C solute at the Σ5(210)[001] STGB in bcc Nb, most stable site, one solute atom per 0.98 nm² by r2SCAN => shortest C-Nb distance from the solute 2.25 Å, Bader charge of the C solute -1.80 e, Voronoi volume of the C solute 10.8 Å³
CoSi2 in Fm-3m, free-standing 3.07 nm thick (111) film, 30 atomic layers, both faces Si-terminated and cut 0.77 Å above the next Co layer, with 8.2 H atoms/nm² adsorbed in an ordered layer on the top face, 300 K, current along [10-1] by PBEsol on rescaled r2SCAN geometries (remark: not checked against measurements) => ballistic conductance per width (Fermi level shifted by -0.2 eV) 30.0 G₀/nm, ballistic conductance per width (Fermi level shifted by -0.1 eV) 28.6 G₀/nm, ballistic conductance per width (Fermi level shifted by +0.1 eV) 27.0 G₀/nm, ballistic conductance per width (Fermi level shifted by +0.2 eV) 25.3 G₀/nm
amorphous phase of Ga2O3, one He atom, at one cell's lowest site, centred 2.51 Å from the nearest atom of the undisturbed glass, closest contact He to O 2.54 Å by r2SCAN+rVV10 (remark: not checked against measurements; a learned potential made the glass) => solution energy (from the free gas, negative if bound) 0.08 eV, zero-point correction to the solution energy 0.05 eV
bare RuAl(110) surface, surface Ru atom (bonded to 6 Al and 4 Ru, and to 2 C and Ru of the adsorbate; 0.3 Å above the adsorbate-free surface's top heavy atom) beside reacted RuCp2 (split into C10H9Ru (on Al and Ru) and H (on Ru)), coverage 1.00 per nm² by PBEsol ΔSCF on r2SCAN+rVV10 geometries (remark: its lab check passed, but had no case like this; its calibration, in a metal, may not carry over; other products may be lower) => core-level Ru 3d5/2 binding energy (from the Fermi level, calibrated to one measured line) 279.12 eV
gas-phase reaction MnCp(CO)2(NH3) → MnCp(CO)(NH3) + CO by a collision-limit estimate on ωB97M(2)//PBE0-D3(BJ) (remark: not checked against measurements; far from the other functionals; a ground state's spin is unsure) => log10 of an upper bound on the high-pressure rate constant in s⁻¹ (200 °C) -9.4, log10 of an upper bound on the high-pressure rate constant in s⁻¹ (300 °C) -4.4, log10 of an upper bound on the high-pressure rate constant in s⁻¹ (400 °C) -0.9
perovskite-type SrTiO3 in which lanthanum replaces 4 of the strontium atoms and gallium replaces 4 of the titanium atoms in 8 formula units, one quasi-random cell, stress-free, space group P1, pseudocubic axes a ≤ b ≤ c, single domain at 0 K and fixed strain by r2SCAN+rVV10 with PBEsol's Born charges and ε∞ (remark: this method missed its lab check; the cell is polar, so this may be a frozen ferroelectric's response; omits the quantum motion that keeps real SrTiO3 non-polar) => mean static permittivity 57.8, static permittivity along a 60.3, static permittivity along b 53.6, static permittivity along c 59.6
gas-phase dissociative ionization e⁻ + TaCl2(OEt) → TaCl2⁺ + OEt + 2 e⁻ by ωB97M-V//ωB97X-D3(BJ) (remark: not checked against measurements; spin-contaminated; a structure keeps a stray imaginary mode) => thermochemical threshold energy at 0 K 12.87 eV
gas-phase reaction SbH2(NiPr2) → SbH3 + iPrN=CMe2 by PBE0-D3(BJ) (remark: not checked against measurements) => reaction enthalpy at 298 K 46.3 kJ/mol, reaction entropy at 298 K and 1 bar 172 J/(mol K)
one Sc atom filling a single Al vacancy 4.2 Å beneath the Al/Ni-terminated (110) facet of NiAl by BEEF-vdW on rescaled rev-vdW-DF2 geometries (remark: the same calculation in rev-vdW-DF2 missed its lab check on pure metals) => substitution energy (Sc taken from solid Sc, Al returned to solid Al) 0.52 eV
cubic ZnTe (zinc telluride) in No. 216, shear displacement of 1/2[1-10] across the (111) slip plane, in the shuffle set, with 2×10²⁰ free holes per cm³ by PBEsol on r2SCAN geometries (remark: not checked against measurements) => unstable stacking fault energy (also relaxed sideways) 633 mJ/m²
polar orthorhombic (Pca21) ZrO2 with Sc on 3.12% of the cation sites and V on 3.12% of the cation sites, stress-free, one quasi-random Zr30ScVO64 cell by LDA (remark: not checked against measurements) => lattice constant a 5.217 Å, lattice constant b 5.005 Å, lattice constant c 5.025 Å
InGaZnO4 quenched into the amorphous state at 3 K ps⁻¹, O atom (bonded to 2 In, 1 Ga and 1 Zn; 2.71 Å from the defect) at interstitial H (charge -1; as H on metal; nearest metals Zn at 1.6 Å, Zn at 1.9 Å, In at 2.5 Å, Zn at 2.7 Å and In at 2.8 Å) by LAK on r2SCAN geometries (remark: such values missed their lab check; a learned potential made the glass; usually not the lowest form at this charge; includes a lasting rearrangement of the glass; the sign means little, as η is near 1) => quadrupole coupling C_Q of ¹⁷O -2.29 MHz
SiO2 (amorphous, 4.1 surface OH per nm²), F atom (bonded to Hf; one of 4 alike) of intact adsorbed HfF4, coverage 0.69 per nm² by HSE06 ΔSCF on r2SCAN+rVV10 geometries (remark: its lab check passed, but had no case like this; one small patch, and a learned potential made the glass; the surface is metastable, as it has a lower form) => core-level F 1s binding energy (from the vacuum level of the adsorbate-free surface, calibrated to one measured line) 690.54 eV
trimethyl(pyrrolidino)silane adsorbed on bare monoclinic WO3(001), coverage 0.92 per nm², intact by r2SCAN+rVV10 (remark: the gap nearly closes, so it's sensitive to the cell and method; at best metastable, as a reacted form is lower in r2SCAN+rVV10) => net Bader charge on the adsorbate 0.43 e, vacuum level shift on adsorption -1.55 eV, magnitude of the adsorbate's Hirshfeld spin moment 0.39 μB
clean Si(001)-(2×1) surface, reaction C2H2(g) → C2H2* (addition to dangling bonds; one C atom bonds to each site) at neighbouring atoms of two dimers in one row (bare Si and bare Si), 2.36 nm² cell by HSE06-D3(BJ)//r2SCAN+rVV10 (remark: r2SCAN+rVV10 missed its lab check on barriers; a barrierless path may exist; a higher saddle may lie on the way; a state with two lone dangling bonds may have a lower, spin-polarized form; other bonds change too; the saddle may be that of another motion) => activation barrier (from the start of the path) 0.80 eV, transition-state energy (relative to the separated reactants) -0.49 eV, reverse barrier 2.43 eV
an isolated pair of neutral O and Ta atoms, lowest electronic state found, relative to the separate atoms by scalar-relativistic Hartree-Fock (remark: not checked against measurements) => interaction energy (0.5 Å apart) 857.4 eV, interaction energy (0.6 Å apart) 469.1 eV, interaction energy (0.7 Å apart) 261.1 eV
monoclinic (P21/c) Hf0.75Zr0.25O2 with La on 12.5% of the cation sites and compensating vacancies on 3.12% of the O sites, stress-free, one quasi-random Hf21Zr7La4O62 cell by r2SCAN+rVV10 => mean static permittivity (at fixed strain) 19.0, lowest principal static permittivity (at fixed strain) 16.5, middle principal static permittivity (at fixed strain) 19.6, highest principal static permittivity (at fixed strain) 21.1
hexafluorobutadiene adsorbed on hydroxylated wurtzite ZnO(10-10), with 3.0 terminal OH, 3.0 bridging OH and 3.0 H2O per nm², coverage 0.75 per nm², reacted: C4HOF6 (with OH from the surface, on Zn) by rev-vdW-DF2//r2SCAN+rVV10 (remark: not checked against measurements; other products may be lower) => reactive adsorption energy from the gas (negative if exothermic) -0.96 eV
solution-phase equilibrium [PbCl(H2O)3]⁺ ⇄ [PbCl(OH)(H2O)2] + H⁺ (solvent: water) by r2SCAN-D4/SMD//B3LYP-D4 with 12 explicit outer waters (remark: the same calculation in ωB97M-V/SMD missed its lab check; the method's mean absolute error on like measurements is 2.6 log units) => pKa at 25 °C 7.6
gaseous Al(nPr)Cl2, name: dichloro(propyl)aluminium by binary-encounter-Bethe (BEB) theory on Hartree-Fock orbitals with an ωB97M-V threshold (remark: not checked against measurements) => electron-impact ionization rate coefficient (Maxwellian electrons, kT = 2 eV) 2.4e-16 m³/s, electron-impact ionization rate coefficient (Maxwellian electrons, kT = 3 eV) 2.5e-15 m³/s, electron-impact ionization rate coefficient (Maxwellian electrons, kT = 5 eV) 1.9e-14 m³/s, electron-impact ionization rate coefficient (Maxwellian electrons, kT = 10 eV) 1.1e-13 m³/s
amorphous In-Ga-Zn oxide (In:Ga:Zn = 1:3:2), Ga atom (bonded to 5 O; 3.72 Å from the defect) at interstitial H (charge -1; as a hydroxyl; nearest metals Ga at 2.4 Å, Zn at 2.5 Å, In at 3.1 Å, Ga at 3.4 Å and Zn at 3.7 Å) by r2SCAN (remark: such values missed their lab check; a learned potential made the glass; it may ionize in a larger cell; metals trap two of the electrons, and in HSE06 such forms are almost never as stable as charge +1) => quadrupole coupling C_Q of ⁷¹Ga -19.3 MHz, field-gradient asymmetry η 0.52
borophosphosilicate glass (Si28B6P4O75, B:P:Si = 3:2:14), reaction P=O + NH3 → P(NH2)-OH of one molecule with one P=O bond, at one 1.46 Å bond picked for a low product, with the attacked P bonded to 4 O, and the double bond's O to 1 P by rev-vdW-DF2 on r2SCAN+rVV10 geometries (remark: the same calculation in r2SCAN+rVV10 missed its lab check on reaction energies; the glass is a bond-switching model; other bonds change too) => reaction energy (from the free gas and the empty glass, negative if favourable) -0.14 eV
bare TiN(100), S atom (bonded to H and C, and to Ti of the surface) of intact adsorbed PhSH, coverage 0.86 per nm² by r2SCAN ΔSCF on r2SCAN+rVV10 geometries (remark: not checked against measurements) => core-level S 2p3/2 binding-energy shift (relative to S bonded to H and C in gaseous PhSH, after adding the adsorbate-free surface's work function) -2.16 eV, initial-state part of the S 2p3/2 shift (relative to S bonded to H and C in gaseous PhSH, after adding the adsorbate-free surface's work function) 0.80 eV, final-state (screening) part of the S 2p3/2 shift (relative to S bonded to H and C in gaseous PhSH, after adding the adsorbate-free surface's work function) -2.96 eV
4H-silicon carbide, W_{i}, net spin 0 μB at charge +4 and 1 μB at charge +3 by r2SCAN (remark: an unsure charge correction; one charge would lose its carrier to a band; such values missed their lab check) => emission width at 0 K (electron capture at charge +4) 0.36 eV
a-InGaZnO (In:Ga:Zn = 3:1:1), O atom (bonded to 3 In at 2.09 to 2.15 Å), defect-free, quenched sample 3 by r2SCAN with semicore states (remark: such values missed their lab check; a learned potential made the glass) => quadrupole coupling C_Q of ¹⁷O 3.96 MHz
perovskite-structured KNbO3, (001) film at -3% biaxial strain, space group P4mm by r2SCAN+rVV10 (remark: not checked against measurements) => share of O in the valence band edge 1, share of Nb in the conduction band edge 0.95
the gas-phase dissociative electron attachment e⁻ + RuMeCl → RuMe⁻ + Cl by CCSD(T)//ωB97X-D3(BJ) (remark: not checked against measurements; a ground state's spin is unsure) => thermochemical threshold energy at 0 K 2.91 eV
the reaction Al(N(CH3)2)(C2H5)2* → Al(N(CH3)2)(C2H5)* + C2H5* on Al-terminated Al3Ti(110) by harmonic transition-state theory on rev-vdW-DF2 (remark: this method missed its lab check on barriers; the saddle is mainly another motion than the bond's breaking) => log10 of the forward rate constant in s⁻¹ (200 °C) 9.7, log10 of the forward rate constant in s⁻¹ (300 °C) 10.0, log10 of the forward rate constant in s⁻¹ (400 °C) 10.3, log10 of the backward rate constant in s⁻¹ (300 °C, per site at unit coverages) 7.7, log10 of the reaction probability per collision from the gas (300 °C) 0.0
a-InGaO (In:Ga = 2:1), In atom (bonded to 6 O; 3.63 Å from the defect) at an O vacancy holding one H (charge -1; as H on metal; the missing O was bonded to 3 In and 1 Ga; nearest metals In at 1.7 Å, Ga at 2.2 Å, In at 2.2 Å, Ga at 2.5 Å and Ga at 3.5 Å) by HSE06 on r2SCAN geometries (remark: such values missed their lab check, which had only other elements; a learned potential made the glass; metals trap two of the electrons, and in HSE06 such forms are almost never as stable as charge +1; the sign means little, as η is near 1) => quadrupole coupling C_Q of ¹¹⁵In 81 MHz
gas-phase ion-pair formation e⁻ + GaMe(nPr) → GaMe⁺ + nPr⁻ + e⁻ by CCSD(T)//ωB97X-D3(BJ) (remark: not checked against measurements) => thermochemical threshold energy at 0 K 9.13 eV
H-transfer step from adsorbed BHF2 to the Ru(0001) surface, BHF2* → BF2* + H* by RPBE//rev-vdW-DF2 (remark: not checked against measurements) => reaction energy (each species adsorbed separately) -0.12 eV
a-InGaZnO (In:Ga:Zn = 4:2:3), O atom (bonded to 2 In and 1 Zn; to 2 In and 2 Zn without the defect; 2.35 Å from the defect) at an O vacancy (charge 0; the missing O was bonded to 2 In and 2 Zn; nearest metals In at 2.1 Å, Zn at 2.1 Å, Zn at 2.6 Å, In at 3.2 Å and In at 3.5 Å) by LAK on r2SCAN geometries (remark: such values missed their lab check; a learned potential made the glass; it may ionize in a larger cell; includes a lasting rearrangement of the glass) => quadrupole coupling C_Q of ¹⁷O 5.54 MHz